Formula; Symmetry; Functional; Result
La8IrSe4S3; R-3m; r2SCAN+rVV10; "CIE 1976 lightness 51; redness (a*) 10; b* -9; colour coordinate C* (CIELAB) 14"
C14H30N2O14; P-1; r2SCAN+rVV10; "m_e* (DOS) 10 m_e; effective density of states in the conduction band at 300 K 8.1e+20 cm⁻³; spacing of the two lowest CBs 0.32 eV; hole eff. mass 4.2 m_e; density of states effective mass of holes 7.2 m_e; N_v at 300 K 4.8e+20 cm⁻³"
Sr3Mg2Al4; C2/m; r2SCAN meta-GGA; computed band-gap energy 0.0 eV
cubic LiZrPdTl; F-43m; r2SCAN meta-GGA; "average net Bader charge per Li atom 0.84 e; average net Bader charge per Zr atom 1.42 e; average net Bader charge per Pd atom -1.40 e; average net Bader charge per Tl atom -0.86 e"
CsV2Br8; P-1; r2SCAN+U+rVV10; formation energy from the elements -1.1 eV/atom
Ra2CrPuO6; Fm-3m; HSE06 hybrid DFT; computed minimum vertical gap between the valence and conduction bands 2.66 eV
Mg2InN; P63/mmc; r2SCAN meta-GGA; "magnitude of e²qQ/h at the In site 153 MHz; highest NQR transition frequency for In 25.5 MHz; main component V_zz of the EFG tensor at N 2.68 ×10²¹ V/m²; asymmetry parameter η of the N EFG tensor 0.00; magnitude of e²qQ/h at the N site 1.32 MHz; highest NQR transition frequency for N 0.992 MHz"
monoclinic Y4AlSi4; C2/m; r2SCAN meta-GGA; "unscreened Drude plasma frequency ħω_p 2.84 eV; lowest unscreened intraband plasma energy over electric-field directions 2.51 eV; lowest bulk plasmon energy 15.10 eV; fraction of incident sunlight absorbed by an opaque specimen 51 %; visible light transmittance of a 10 nm film 25 %; width of the photon-energy range with hyperbolic dispersion 0.00 eV"
delafossite TlYbSe2; -; r2SCAN+rVV10; formation energy from the elements -1.4 eV/atom
SrMg3Al8; P3m1; r2SCAN meta-GGA; computed band-gap energy 0.0 eV
monoclinic Ag4Ni2F9; C2/c; r2SCAN+U; "Ag 4d orbital occupancy per atom 9.8; mean energy of the filled silver 4d states measured from the Fermi level -1.56 eV; Ni 3d orbital occupancy per atom 8.1; mean energy of the filled nickel 3d states measured from the Fermi level -2.81 eV; F 2p orbital occupancy per atom 5.7; mean energy of the filled fluorine 2p states measured from the Fermi level -4.05 eV"
orthorhombic CaMg2Ti2O7; Cmc21; r2SCAN shifted to the HSE06 gap; "threshold energy for direct absorption of 1 per micrometer 4.27 eV; computed E_onset − E_g 0.06 eV; threshold energy for direct absorption of 10 per micrometer 4.64 eV; α at 589 nm (direct transitions only) 0.00 per μm; η_max of an ideal 0.5 μm thick solar cell (direct transitions only) 0.0 %"
LaCuZr2N4; Cmcm; r2SCAN meta-GGA; "Zr 4d orbital occupancy per atom 2.1; mean energy of the filled zirconium 4d states measured from the valence band edge -3.65 eV; N 2p orbital occupancy per atom 4.2; mean energy of the filled nitrogen 2p states measured from the valence band edge -3.33 eV"
rhombohedral Li4SmTm3Te8; R-3m; r2SCAN+rVV10; electron effective mass m* 0.42 m_e
orthorhombic Ba2BeNpSe5; Cmc21; r2SCAN+rVV10; "Ba 5p orbital occupancy per atom 6.0; mean energy of the filled barium 5p states measured from the valence band edge -12.15 eV; Np 6d orbital occupancy per atom 2.3; Np 5f orbital occupancy per atom 4.0; mean energy of the filled neptunium 5f states measured from the valence band edge -0.76 eV; Se 4p orbital occupancy per atom 4.8"
Zr2MoFe3; R-3m; r2SCAN meta-GGA; "Zr 4d orbital occupancy per atom 3.2; mean energy of the filled zirconium 4d states measured from the Fermi level -2.01 eV; Mo 4d orbital occupancy per atom 5.5; mean energy of the filled molybdenum 4d states measured from the Fermi level -2.36 eV; Fe 3d orbital occupancy per atom 6.7; mean energy of the filled iron 3d states measured from the Fermi level -2.68 eV"
tetragonal Sr2CoN2; I4/mmm; r2SCAN meta-GGA; "Co 3d orbital occupancy per atom 7.2; mean energy of the filled cobalt 3d states measured from the valence band edge -2.94 eV; N 2p orbital occupancy per atom 4.6; mean energy of the filled nitrogen 2p states measured from the valence band edge -1.72 eV"
NaB3O3(OH)4; C2/c; r2SCAN meta-GGA; computed band-gap energy 6.1 eV
rhombohedral Rb2CeU3O12; R-3m; r2SCAN meta-GGA; "main component V_zz of the EFG tensor at Rb -0.064 ×10²¹ V/m²; asymmetry parameter η of the Rb EFG tensor 0.00; magnitude of e²qQ/h at the Rb site 0.207 MHz; highest NQR transition frequency for Rb 0.104 MHz; main component V_zz of the EFG tensor at Ce 6.95 ×10²¹ V/m²; asymmetry parameter η of the Ce EFG tensor 0.00"
SrPO3F; P21/c; r2SCAN meta-GGA; volume per atom 14 Å³/atom
monoclinic Rb2PrUS4; P2/m; r2SCAN+rVV10; "minimum uranium–sulfur bond distance d_min 2.84 angstrom; minimum praseodymium–sulfur bond distance d_min 2.88 angstrom; minimum rubidium–sulfur bond distance d_min 3.31 angstrom"
monoclinic Sr2PtP2; C2/m; r2SCAN meta-GGA; formation energy from the elements -1.2 eV/atom
tetragonal Y2Cu4GaSi3; P-4m2; r2SCAN meta-GGA; "volume-normalised absorption cross-section of a small spherical particle in water over 400–700 nm 15 μm²/μm³; volume-normalised absorption cross-section of a small spherical particle in water over 700–1350 nm 8.0 μm²/μm³"
hexagonal Sc3IrGa2Al3; P-62m; r2SCAN meta-GGA; "volume-normalised absorption cross-section of a small spherical particle in water over 400–700 nm 14 μm²/μm³; volume-normalised absorption cross-section of a small spherical particle in water over 700–1350 nm 5.6 μm²/μm³"